| Crystal | Space group | Theory | Result |
|---|---|---|---|
| tetragonal niobium germanide (Nb3Ge2) | P4/mbm | r2SCAN+rVV10 | degree of current spin polarization (negative when minority-spin dominated) 0.00 %; rms Fermi velocity 3.74 10⁵ m/s; smallest principal plasma frequency 2.59 eV; ρ0λ 15.2 10⁻¹⁶ Ω m²; (ρλ)_min (best transport axis) 12.8 10⁻¹⁶ Ω m²; worst-axis ρλ product 24.5 10⁻¹⁶ Ω m² |
| skutterudite SrRu4Sb12 | - | DFT-r2SCAN | degree of current spin polarization (negative when minority-spin dominated) 0.00 %; smallest principal plasma frequency 1.59 eV; maximum directional plasma frequency ωp,max 1.59 eV; ρ0λ 57.5 10⁻¹⁶ Ω m²; (ρλ)_min (best transport axis) 57.5 10⁻¹⁶ Ω m²; worst-axis ρλ product 57.5 10⁻¹⁶ Ω m² |
| tetragonal intermetallic CuZnGa4 | I4/mcm | DFT-r2SCAN | degree of current spin polarization (negative when minority-spin dominated) 0.00 %; smallest principal plasma frequency 6.26 eV; maximum directional plasma frequency ωp,max 7.62 eV; ρ0λ 12.4 10⁻¹⁶ Ω m²; (ρλ)_min (best transport axis) 10.4 10⁻¹⁶ Ω m²; worst-axis ρλ product 13.8 10⁻¹⁶ Ω m² |
| rhombohedral intermetallic Pt3Au2 | R-3m | DFT-r2SCAN | degree of current spin polarization (negative when minority-spin dominated) 7 %; smallest principal plasma frequency 5.29 eV; maximum directional plasma frequency ωp,max 6.59 eV; ρ0λ 7.9 10⁻¹⁶ Ω m²; (ρλ)_min (best transport axis) 6.7 10⁻¹⁶ Ω m²; worst-axis ρλ product 12.6 10⁻¹⁶ Ω m² |
| hexagonal barium copper arsenide (BaCuAs) | P63/mmc | DFT-r2SCAN | degree of current spin polarization (negative when minority-spin dominated) 0.00 %; smallest principal plasma frequency 0.55 eV; maximum directional plasma frequency ωp,max 0.94 eV; ρ0λ 249.2 10⁻¹⁶ Ω m²; (ρλ)_min (best transport axis) 207.1 10⁻¹⁶ Ω m²; worst-axis ρλ product 420.6 10⁻¹⁶ Ω m² |
| cubic intermetallic Ca3Al | Pm-3m | DFT-r2SCAN | degree of current spin polarization (negative when minority-spin dominated) -48 %; smallest principal plasma frequency 2.83 eV; maximum directional plasma frequency ωp,max 2.83 eV; ρ0λ 22.5 10⁻¹⁶ Ω m²; (ρλ)_min (best transport axis) 22.5 10⁻¹⁶ Ω m²; worst-axis ρλ product 22.5 10⁻¹⁶ Ω m² |
| rhombohedral neodymium tungsten selenide (NdW6Se8) | R-3 | r2SCAN+rVV10 | degree of current spin polarization (negative when minority-spin dominated) 0.00 %; rms Fermi velocity 1.75 10⁵ m/s; smallest principal plasma frequency 0.94 eV; ρ0λ 49.2 10⁻¹⁶ Ω m²; (ρλ)_min (best transport axis) 24.4 10⁻¹⁶ Ω m²; worst-axis ρλ product 100.4 10⁻¹⁶ Ω m² |
| Ca3Cu4Sn4 | Immm | DFT-r2SCAN | degree of current spin polarization (negative when minority-spin dominated) 0.00 %; smallest principal plasma frequency 3.49 eV; maximum directional plasma frequency ωp,max 4.17 eV; ρ0λ 18.4 10⁻¹⁶ Ω m²; (ρλ)_min (best transport axis) 15.4 10⁻¹⁶ Ω m²; worst-axis ρλ product 20.7 10⁻¹⁶ Ω m² |
| CaAg2Ga | Pnma | DFT-r2SCAN | degree of current spin polarization (negative when minority-spin dominated) 0.00 %; smallest principal plasma frequency 2.09 eV; maximum directional plasma frequency ωp,max 3.54 eV; ρ0λ 29.6 10⁻¹⁶ Ω m²; (ρλ)_min (best transport axis) 20.4 10⁻¹⁶ Ω m²; worst-axis ρλ product 50.3 10⁻¹⁶ Ω m² |
| Chevrel-phase NdMo6S8 | - | r2SCAN+rVV10 | degree of current spin polarization (negative when minority-spin dominated) 0.00 %; rms Fermi velocity 2.03 10⁵ m/s; smallest principal plasma frequency 1.13 eV; ρ0λ 46.5 10⁻¹⁶ Ω m²; (ρλ)_min (best transport axis) 24.5 10⁻¹⁶ Ω m²; worst-axis ρλ product 84.4 10⁻¹⁶ Ω m² |
| tetragonal hafnium titanium nitride (Hf4TiN4) | I4/m | DFT-r2SCAN | degree of current spin polarization (negative when minority-spin dominated) -12 %; smallest principal plasma frequency 2.80 eV; maximum directional plasma frequency ωp,max 3.97 eV; ρ0λ 16.6 10⁻¹⁶ Ω m²; (ρλ)_min (best transport axis) 14.4 10⁻¹⁶ Ω m²; worst-axis ρλ product 23.9 10⁻¹⁶ Ω m² |
| L10 PdPt | - | r2SCAN+rVV10 | degree of current spin polarization (negative when minority-spin dominated) -4 %; rms Fermi velocity 4.40 10⁵ m/s; smallest principal plasma frequency 7.28 eV; ρ0λ 4.6 10⁻¹⁶ Ω m²; (ρλ)_min (best transport axis) 4.5 10⁻¹⁶ Ω m²; worst-axis ρλ product 4.8 10⁻¹⁶ Ω m² |
| tetragonal niobium selenide (Nb5Se2) | I4/mmm | DFT-r2SCAN | degree of current spin polarization (negative when minority-spin dominated) 0.00 %; smallest principal plasma frequency 2.17 eV; maximum directional plasma frequency ωp,max 4.72 eV; ρ0λ 15.3 10⁻¹⁶ Ω m²; (ρλ)_min (best transport axis) 11.5 10⁻¹⁶ Ω m²; worst-axis ρλ product 43.5 10⁻¹⁶ Ω m² |
| tetragonal tungsten silicide (WSi) | P4/nmm | DFT-r2SCAN | degree of current spin polarization (negative when minority-spin dominated) 0.00 %; smallest principal plasma frequency 3.40 eV; maximum directional plasma frequency ωp,max 3.44 eV; ρ0λ 25.9 10⁻¹⁶ Ω m²; (ρλ)_min (best transport axis) 25.3 10⁻¹⁶ Ω m²; worst-axis ρλ product 26.2 10⁻¹⁶ Ω m² |
| alpha-tungsten monoboride | - | DFT-r2SCAN | degree of current spin polarization (negative when minority-spin dominated) 0.00 %; smallest principal plasma frequency 4.97 eV; maximum directional plasma frequency ωp,max 6.31 eV; ρ0λ 10.6 10⁻¹⁶ Ω m²; (ρλ)_min (best transport axis) 9.3 10⁻¹⁶ Ω m²; worst-axis ρλ product 14.5 10⁻¹⁶ Ω m² |
| orthorhombic lanthanum bismuth telluride (La5Bi4Te) | Immm | r2SCAN+rVV10 | degree of current spin polarization (negative when minority-spin dominated) 0.00 %; rms Fermi velocity 5.71 10⁵ m/s; smallest principal plasma frequency 2.47 eV; ρ0λ 42.5 10⁻¹⁶ Ω m²; (ρλ)_min (best transport axis) 39.4 10⁻¹⁶ Ω m²; worst-axis ρλ product 47.3 10⁻¹⁶ Ω m² |